Task: estimate the r2SCAN+rVV10 result for the band of the O-H stretch of OH bonded to Si and Zr (one mode per cell) at the reacting site after the step Zr-O-H* + Hf(NMe2)4 → Zr-O-Hf(NMe2)3* + HNMe2 (earlier: ZrCl4 binds at O-H and loses Cl as HCl, then H2O replaces the grafted group's Cl with OH, releasing HCl (three times)) on OH-terminated α-cristobalite SiO2(101) with 4.9 single Si-OH groups per nm² (cell covering 1.6 square nanometres) (remark: not checked against measurements; the product may have lower forms).
Answer: out-of-plane IR intensity per cell 11 km/mol